Simulation summary

V_O + NH complex near the a-HfO₂/a-In₂O₃ interface, 0.6 angstroms inside the In₂O₃ (amorphous) from interface 1; HSE06 (remark: one site in one model; the passivant doesn't stay bonded at the defect; the defect moves or rebonds away from this site; includes a wider rearrangement of the stack; this method missed its lab check); +6/+5 trap level above the valence band edge of amorphous In₂O₃: 1.02 eV